Compound	Symmetry	Case	Method	Remark	Surface energy [J m-2]
PtIrBaO₆(112̄0) surface	P312	10.6 Å film	GGA-PBEsol	-	1.01
RhIrW₂(100) surface	I4/mmm	5.8 Å film	rMS-RPBEl	doubtful: it includes the strain energy of another functional's geometry	3.58
CuPtSrAs₂(100) surface	P4/nmm	8.7 Å film	N12	doubtful: it includes the strain energy of another functional's geometry	0.76
HfNiAs₂(100) surface	P4/nmm	3.8 Å film	HSE06	doubtful: it includes the strain energy of another functional's geometry	1.05
MoW₂Ta₃(110) surface	P4/mmm	6.8 Å film	MACE-MPA-0 (machine-learned potential)	-	2.92
In₂Au₂La(100) surface	I4/mmm	6.5 Å film	vdW-DF2	doubtful: it includes the strain energy of another functional's geometry	0.68
Rb4Hg2O	C2/m	(010) surface, 6.3 Å film	GGA-PBEsol	-	0.21
GaZn₂CuY₄(112̄0) surface	R3̄m	4.9 Å film	GGA-PBEsol	-	1.19
BiScO₃(001) surface	Pnma	11.1 Å film	PET-OMAD-S (machine-learned potential)	-	0.96
Mg6In2Ga	P-62m	(10-10) surface, 20.8 Å film	r²SCAN	-	0.68
Y4InSnC2	P-6m2	(11-20) surface, 3.6 Å film	HSE06	doubtful: it includes the strain energy of another functional's geometry	0.98
IrRuLa₄(100) surface	Cmmm	9.4 Å film	r²SCAN+SOC	doubtful: it includes the strain energy of another functional's geometry	0.71
IrCo4Al5	P4/mmm	(101) surface, 11.2 Å film	r²SCAN	-	2.60
Ti2PdCu2Zn2	R-3m	(10-11) surface, 3.6 Å film	PBEsol+SOC	-	1.87
AuSbTe(110) surface	C2/c	4.2 Å film	r²SCAN+rVV10+SOC	doubtful: it includes the strain energy of another functional's geometry	0.28
Li₂O(001) surface	P4₂/mnm	12.2 Å film	r²SCAN	-	1.30